DFT results

We ran optB88-vdW//r2SCAN+rVV10 on the reaction Mo(CO)6 → Mo(CO)5* + CO at a full inhibitor layer of HCOOH (bound by HCOOH + OH* → CHO2* + H2O; 4.1 per nm²), less one molecule per cell, on amorphous SiO2 with 4.1 OH per nm² (1.45 nm² cell) (remark: not checked against measurements; one patch of a glass that a learned potential made; the slab has a lower form) and found that its transition-state level, with the zero of energy at the separated reactants is 0.85 eV, its reaction barrier from the adsorbed state is 1.90 eV, its ΔETS, inhibited minus uninhibited surface, each at its best site is 0.71 eV, its final-state energy with products adsorbed, relative to reactants at infinite separation is 0.65 eV and its reaction energy from the separated reactants to the separated products is 0.83 eV.
When the reaction O-H* + SiMe2(nBu)(NMe2) → O-SiMe2(nBu)* + HNMe2 (SiMe2(nBu)(NMe2) = butyl(dimethylamino)dimethylsilane) on amorphous HfO2 film surface with an areal OH density of 6.7/nm² (supercell area of 1.19 nm²) is calculated with ωB97M-V//r2SCAN+rVV10 (remark: r2SCAN+rVV10 missed its lab check on barriers; one patch of a glass that a learned potential made), the transition-state level, with the zero of energy at the separated reactants is -0.35 eV.
We ran rev-vdW-DF2//r2SCAN+rVV10 on the reaction RuCpEt(CO)2 → RuC9H10O2* (in which the surface's Si-N bond parts; RuCpEt(CO)2 = dicarbonyl(cyclopentadienyl)(ethyl)ruthenium) at a full inhibitor layer of acetylacetone (enol) (bound by Hacac + NH2* → C5H7O2* + NH3; 3.4 per nm²) on amorphous Si3N4 surface with 4.3 NH2 nm⁻² and 4.3 NH nm⁻² (supercell area of 1.16 nm²) (remark: not checked against measurements; from a constrained structure, not a true saddle; its edge-sharing tetrahedra may be unusually reactive; one patch of a glass that a learned potential made; the slab has a lower form) and found that its transition-state level, with the zero of energy at the separated reactants is 4.79 eV, its reaction barrier from the adsorbed state is 5.37 eV and its ΔETS, inhibited minus uninhibited surface, each at its best site is 4.40 eV.
We ran r2SCAN+rVV10 on the reaction [C5H14NSi]* + Hf(OiPr)4 → OiPr* + [C5H14NSi]Hf(OiPr)3* (Hf(OiPr)4 = tetraisopropoxohafnium) at a full inhibitor layer of (dimethylamino)trimethylsilane (bound by SiMe3(NMe2) → SiC5H14N* + ½ H2; 1.9 per nm²) on clean ruthenium (0001) surface (supercell area of 1.57 nm²) (remark: not checked against measurements; an unconfirmed saddle) and found that its transition-state level, with the zero of energy at the separated reactants is 1.28 eV and its reaction barrier from the adsorbed state is 1.71 eV.
When the reaction [C2H5O]* + MoCl5 → Cl* + [C2H5O]MoCl4 at a full inhibitor layer of ethanol (bound by EtOH + OH* → C2H5O* + H2O; 5.4 per nm²) on amorphous Al2O3 film surface with an areal OH density of 7.2/nm² (supercell area of 1.11 nm²) is calculated with r2SCAN+rVV10 (remark: not checked against measurements; from a constrained structure, not a true saddle; one patch of a glass that a learned potential made; the slab has a lower form), the transition-state level, with the zero of energy at the separated reactants is -0.58 eV and the reaction barrier from the adsorbed state is 0.44 eV.
When the reaction Hf(NMe2)4 → C8H23HfN4* + H* (by C-H scission; Hf(NMe2)4 = tetrakis(dimethylamido)hafnium) at a full inhibitor layer of 1-hexyne (bound by BuCCH → C6H9* + ½ H2; 6.1 per nm²), less one molecule per cell, on clean copper (111) surface (supercell area of 1.48 nm²) is calculated with optB88-vdW//r2SCAN+rVV10 (remark: not checked against measurements; a surface atom is drawn up, over an unknown barrier; from a constrained structure, not a true saddle), the transition-state level, with the zero of energy at the separated reactants is 2.75 eV and the reaction barrier from the adsorbed state is 3.85 eV.
We ran r2SCAN+rVV10 on the reaction [C4H9O3P]H* + Ru(EtCp)(dmpd) → [C4H9O3P]Ru(EtCp)* + Hdmpd (Ru(EtCp)(dmpd) = (2,4-dimethylpentadienyl)(ethylcyclopentadienyl)ruthenium) at a full inhibitor layer of butylphosphonic acid (bound by BuPO3H2 → PC4H10O3* + ½ H2; 5.6 per nm²), less one molecule per cell, on bare TiN(100) (1.78 nm² cell) (remark: not checked against measurements; from a constrained structure, not a true saddle) and found that its transition-state level, with the zero of energy at the separated reactants is 3.60 eV and its reaction barrier from the adsorbed state is 4.24 eV.
We ran ωB97M-V//r2SCAN+rVV10 on the reaction [C5H13O2Si]* + Ru(tmm)(CO)3 → [C5H13O2Si]Ru(tmm)(CO)2* + CO (Ru(tmm)(CO)3 = tricarbonyl(trimethylenemethane)ruthenium) at a full inhibitor layer of trimethoxy(propyl)silane (bound by Si(nPr)(OMe)3 + H* → SiC5H13O2* + CH4O; 1.6 per nm²) on amorphous Ta2O5 film surface with an areal OH density of 4.7/nm² (supercell area of 1.27 nm²) (remark: not checked against measurements; an unconfirmed saddle; one patch of a glass that a learned potential made; the slab has a lower form) and found that its transition-state level, with the zero of energy at the separated reactants is 1.01 eV and its reaction barrier from the adsorbed state is 1.73 eV.
When the reaction Si-H + H2O → Si-OH + H2 of one molecule with one Si-H bond in a-Si:H with 10 at.% H (H12Si108 model) (at one 1.49 Å bond picked as typical, with the attacked Si bonded to H at 1.49, H at 1.49, Si at 2.34 and Si at 2.36 Å, and the leaving H to 1 Si) is calculated with r2SCAN+rVV10 (remark: barely checked against measurements; a learned potential made the glass; some cells of the glass have a lower form; probably about 0.2 eV too low, to judge by coupled cluster on molecules), the saddle-point energy (isolated molecule + pristine glass taken as zero) is 1.46 eV.
When the reaction Se-Se + HF → Se-F + H-Se of one molecule with one Se-Se bond in amorphous-phase GeSe2 (at one 2.36 Å bond picked as typical, with the attacked Se bonded to 1 Se and 1 Ge, and the leaving Se to 1 Ge and 1 Se at an angle of 98° to the bond) is calculated with PBE0-D3(BJ) on r2SCAN+rVV10 geometries (remark: barely checked against measurements; a learned potential made the glass; probably about 0.2 eV too low, to judge by coupled cluster on molecules; the attacked bond doesn't fully break; a higher saddle may lie on the way), the saddle-point energy (isolated molecule + pristine glass taken as zero) is 2.24 eV and the reaction barrier measured from the molecule's most stable state beside the bond is 2.54 eV.
We ran r2SCAN+rVV10 on the reaction HfCl4 → HfCl3* + Cl* at a full inhibitor layer of aniline (bound by aniline → C6H6N* + ½ H2; 4.3 per nm²), less one molecule per cell, on bare (110) face of NiAl (supercell area of 0.92 nm²) (remark: not checked against measurements; the top may be a constrained point on the way into the layer) and found that its transition-state level, with the zero of energy at the separated reactants is -0.09 eV and its ΔETS, inhibited minus uninhibited surface, each at its best site is 1.09 eV.
We ran optB88-vdW//r2SCAN+rVV10 on the reaction Mo(C6H6)2 → C12H11Mo* + H* (by C-H scission) at a full inhibitor layer of bis(dimethylamino)dimethylsilane (bound by SiMe2(NMe2)2 → SiC6H17N2* + ½ H2; 2.0 per nm²) on bare Mo(110) (1.54 nm² cell) (remark: not checked against measurements; a structure isn't fully relaxed; an unconfirmed saddle; the inhibitors move aside, over an unknown barrier) and found that its transition-state level, with the zero of energy at the separated reactants is 1.25 eV and its ΔETS, inhibited minus uninhibited surface, each at its best site is 3.88 eV.
When the reaction MoCl5 → MoCl4* + Cl* at a full inhibitor layer of acetic acid (bound by AcOH + OH* → C2H3O2* + H2O; 5.7 per nm²), less one molecule per cell, on w-CoO(0001) with a bridging OH density of 5.7 × 10¹⁴ cm⁻² (Co native oxide model) (supercell area of 1.40 nm²) is calculated with optB88-vdW//r2SCAN+rVV10 (remark: not checked against measurements; from a constrained structure, not a true saddle; its electronic state is in doubt; the top may be a constrained point on the way into the layer; this method nearly closes the oxide's gap), the transition-state level, with the zero of energy at the separated reactants is -1.08 eV and the ΔETS, inhibited minus uninhibited surface, each at its best site is 2.88 eV.
We ran rev-vdW-DF2//r2SCAN+rVV10 on the reaction O-H* + Zr(NMe2)4 → O-Zr(NMe2)3* + HNMe2 (Zr(NMe2)4 = tetrakis(dimethylamido)zirconium) at a full inhibitor layer of bis(dimethylamino)dimethylsilane (bound by SiMe2(NMe2)2 + H* → SiC4H12N* + C2H7N; 2.3 per nm²) on hydroxylated m-ZrO2(-111) surface (4.5 bridging OH/nm²) (supercell area of 1.33 nm²) (remark: not checked against measurements; from a constrained structure, not a true saddle; the reference layer relaxed to a lower form) and found that its transition-state level, with the zero of energy at the separated reactants is 4.80 eV, its reaction barrier from the adsorbed state is 5.34 eV and its ΔETS, inhibited minus uninhibited surface, each at its best site is 6.81 eV.
We ran rev-vdW-DF2 on r2SCAN+rVV10 geometries on the reaction P-O + H2O → P-OH + H-O of one molecule with one P-O bond in borophosphosilicate glass with three B and two P to 14 Si (modelled as Si28B6P4O75) (at one 1.57 Å bond picked as typical, with the attacked P bonded to 4 O, and the leaving O to 1 P and 1 Si at an angle of 127° to the bond) (remark: barely checked against measurements; the glass is a bond-switching model; other bonds change too; probably about 0.2 eV too low, to judge by coupled cluster on molecules; the highest of 3 saddles; the H passes by way of another atom; a higher saddle may lie on the way) and found that its saddle-point energy (isolated molecule + pristine glass taken as zero) is 1.28 eV.
When the reaction O-H* + Ru(tmm)(CO)3 → O-Ru(CO)3(tmm·H)* (Ru(tmm)(CO)3 = tricarbonyl(trimethylenemethane)ruthenium) at a full inhibitor layer of butanethiol (bound by BuSH + OH* → C4H9S* + H2O; 5.2 per nm²) on amorphous InGaZnO4 film surface with an areal OH density of 6.9/nm² (supercell area of 1.16 nm²) is calculated with HSE06-D3(BJ)//r2SCAN+rVV10 (remark: not checked against measurements; from a constrained structure, not a true saddle; one patch of a glass that a learned potential made; the slab has a lower form), the transition-state level, with the zero of energy at the separated reactants is 4.72 eV, the reaction barrier from the adsorbed state is 5.25 eV and the ΔETS, inhibited minus uninhibited surface, each at its best site is 4.38 eV.